Simulation summary

crystal, symmetry, system, method, remark, top optical phonon [cm-1]
Hf3Zn2In, P4/mmm, +1% uniaxial strain parallel to [001], HSE06, without LO-TO splitting, 180